1. β-Si3N4(10-10) with 4.5 NH2 and 4.5 NH per nm², band of the symmetric N-H stretch of NH2 bonded to Si (2 modes per cell) at the reacting site after the step N-H* + HfCl4 → N-HfCl3* + HCl, 1.3 nm² cell: r2SCAN+rVV10 (remark: such values missed their lab check in r2SCAN+rVV10; the product may have lower forms) harmonic vibrational frequency (intensity-weighted average) 3517 cm^-1, anharmonic frequency (Morse estimate) 3359 cm^-1, harmonic frequency ω of the deuterated analog (D for H) 2543 cm^-1
2. 5-layer InSe with AbbA BccB AbbA BccB AbbA stacking, stacking written from the bottom layer up, anion sites capitalized: rev-vdW-DF2 (remark: not checked against measurements; sensitive to the choice of valence shells) per-interface interlayer cohesive energy 15.87 meV/Å^2
3. bimolecular gas-phase exchange MoO₂Cl₂ + GeH₄ → MoH(O)₂Cl + GeH₃Cl: ωB97M-V//ωB97X-D3(BJ) (remark: not checked against measurements) ΔH of reaction at 298 K 54.8 kJ/mol, ΔG of reaction at 100 °C and 1 bar 46.1 kJ/mol, ΔG of reaction at 200 °C and 1 bar 43.7 kJ/mol, ΔG of reaction at 300 °C and 1 bar 41.2 kJ/mol, ΔG of reaction at 400 °C and 1 bar 38.8 kJ/mol
4. SiHI₂_ad on the Si termination of tetragonal WSi₂(112) already bearing O adatoms at an areal density of 12.9 nm⁻², slab area 1.24 × 10⁻¹⁴ cm² per cell: rev-vdW-DF2 (remark: the surface itself rearranges; may include a further rebuilding of the surface) shortest adsorbate-to-substrate I–Si bond distance 2.76 Å, shortest adsorbate-surface Si-Si bond length 2.38 Å, largest I-Si bond length inside the adsorbate 2.55 Å, intra-adsorbate Si–H bond length 1.49 Å
5. α-quartz SiO₂ [#154], Ga(Si)-Naᵢ associate, charge +1, spin 1/2, about C1 symmetry, nucleus: O with 2 Si at 1.60 to 1.63 Å, 2.54 Å from the atom with the most spin: r2SCAN on HSE06 geometries (remark: HSE06, which gave the structure, may spread the hole too far; in a test radical the isotropic part was over 25% off the all-electron value) isotropic hyperfine interaction with the oxygen-17 nucleus -15.9 MHz, anisotropic part b of the ¹⁷O hyperfine interaction (A∥ = a_iso + 2b) -15.6 MHz
6. ordered In₀.₅Ga₀.₅As, struck As lattice atom, zinc blende, CuAu-type order, NN shell 2 Ga + 2 In, N = 144 atoms, 0 K, recoil at ~3° to [11̄1] and 5° to the nearest bond, impact parameter 0.2 Å w.r.t. the Ga atom 2.5 Å ahead, one trajectory, E_recoil = 9.95 eV: HSE06 on r2SCAN geometries (remark: not checked against measurements) maximum potential energy along the trajectory relative to the perfect crystal 8.18 eV
7. the reaction IrCp(CO)2* → Ir(cyclo[CCHCHCHCH])(CO)2* + H* on Ir(111) precovered with 1.2 (Cp) per nm², 1.61 nm² cell: harmonic transition-state theory on rev-vdW-DF2 (remark: this method missed its lab check on clean surfaces' barriers; may be too fast, as any rise to the separated fragments isn't counted) common logarithm of the reaction probability per surface collision from the gas phase at 300 °C, layer blocking not included 0.0
8. In_6 on clean InP(110), lowest-lying isomer found, unreacted with the support: GGA-PBEsol (remark: the same calculation in r2SCAN+rVV10 missed its lab check; the flat form isn't level) energy gain per atom on clustering of isolated adatoms (positive if clustering is favorable) 0.41 eV, energy to remove one atom from the cluster as an isolated adatom 0.67 eV, mean adsorption energy per atom relative to free atoms (positive = exothermic) 2.53 eV, ΔE of fission into supported clusters of size 4 and 2 0.84 eV, ΔE of fission into supported clusters of size 3 and 3 0.83 eV
9. Ni(tmeda)(C2H4)Cl adsorbed on Al-terminated Ni2Al3(10-11), tmeda: tetramethylethylenediamine: RPBE//rev-vdW-DF2 (remark: the same calculation in rev-vdW-DF2 missed its lab check; some starts fell apart, so it may be short-lived) formation energy with Ni(s), CH₄(g), NH₃(g), HCl(g) and H₂(g) as reference species 7.86 eV
10. atomic H adsorbed on Al-terminated γ-TiAl(110) precovered with 10.2 CH3 per nm², slab area 1.37 × 10⁻¹⁴ cm² per cell: optB88-vdW//rev-vdW-DF2 (remark: the same calculation in rev-vdW-DF2 missed its lab check on clean surfaces; the surface itself rearranges; the layer rearranges into a lower form than its reference; may include a further rebuilding of the surface) formation energy with H₂(g) as the reference state -0.77 eV, change in adsorption energy relative to the clean surface (positive = weaker binding) -0.23 eV
11. clean Si(001)-(2×1) surface, band of the wag of SiH2 bonded to Cl and Ge (one mode per cell) at the reacting site after the step SiH3Cl(g) → SiH2Cl* + H* (at the two atoms of one dimer (bare Si and bare Ge)), computational cell 2.4 nm² in area: GGA-PBEsol (remark: not checked against measurements; the product may have lower forms) IR intensity per cell with the field normal to the surface 52 km/mol
12. gaseous GeHCl, name: chlorogermylene: binary-encounter-Bethe (BEB) theory on G0W0 levels//ωB97X-D3(BJ) (remark: not checked against measurements) electron ionization (EI) cross-section peak energy 59 eV
13. [Sn(C₂H₃O₂)₂(OH)₂(H₂O)₂] in water, octahedral, singlet, ligand bound by 2 carboxyl O; ligand, in any protonation state: acetate: B3LYP-D4/C-PCM with no outer waters shortest tin–carboxyl oxygen bond length 2.111 Å, longest Sn–O(carboxyl) bond length 2.126 Å, shortest Sn–OH bond length 2.004 Å, longest Sn–O(hydroxo) distance 2.009 Å, Sn–O distance to the aqua ligand 2.179 Å
14. cubic La₂O₃, Ruᵢ: DD-RSH-CAM (remark: a lower state may be missing; a further charge may be stable; this method missed its lab check) most positive stable charge state 5 e, lowest stable defect charge state 0.00 e
15. fluorinated rutile SnO2(110), with 9.3 F per nm², reaction Sn(DME)* + 4 F* → Sn vacancy + SnF4(DME)(g) (DME = 1,2-dimethoxyethane) at a top Sn atom (originally bonded to 5 O and 1 F), 1.29 nm² cell: r2SCAN+rVV10 (remark: not checked against measurements; a state may be metastable; sensitive to the slab's thickness) energy to desorb the etch product 3.53 eV
16. cubic BAs, Si(B)-V(B) associate, minimum-energy configuration at every charge state: DD-r2SCAN (remark: not checked against measurements) trace of the relaxation volume tensor for q = -2, E_F at the VBM 11.4 Å³, charge-state -2 relaxation volume, Fermi level pinned to the conduction band edge 13.5 Å³, minimum dE_f/dε over defect orientations for biaxial tensile strain in the (001) plane, q = -2, E_F at the VBM -162 meV/%, upper bound over defect orientations of the formation energy change per unit tensile biaxial strain in the (001) plane, charge -2, Fermi level at VBM -152 meV/%, lowest slope of formation energy vs. tensile strain among defect orientations, uniaxial stress along [110], charge -2, Fermi level at the valence band maximum -87 meV/%, max. dE_f/dε over orientations (uniaxial stress ∥ [110], tensile ε > 0, q = -2, E_F = E_VBM) -65 meV/%